BaCaZnBi2 (space group Cmc21, #36), +1.5% biaxial strain in the (001) plane, other dimensions held
functional: HSE12
computed energy gap: 0.6 eV

Cd4O3S (space group I-42m, #121), at 12 GPa
functional: r2SCAN meta-GGA
computed energy gap: 0.7 eV

CsCo2P2 (space group I4/mmm), +0.8% uniaxial strain along [001]
functional: DFT (PBEsol)
computed energy gap: 0.0 eV

Ti2ZnAl3 (space group Cmmm, #65)
functional: HSE06 hybrid DFT
computed energy gap: 0.0 eV

Hf2TaCN2 (space group I4mm), on the lattice of Hf2ZrCN2
functional: HSE12s+SOC
computed energy gap: 0.0 eV

ZnPtAs (space group F-43m)
functional: HSE06 hybrid DFT
computed energy gap: 0.0 eV

HgAlTlSnBr4 (space group Cm)
functional: HSE06 hybrid DFT
computed energy gap: 1.2 eV

BaSnZnSb2 (space group Cmc21, #36), at 3 GPa
functional: HSE06 hybrid DFT
computed energy gap: 0.0 eV